First-principles data

## m-HfO2, H-La pair (H_i–La_Hf), charge state -2, C1 symmetry
PBEsol at r2SCAN's lattice results
mean bond length d_H–Hf from the defect H to its 2 nearest Hf atoms (96-atom host supercell, 1×1×1 k-mesh): 2.083 Å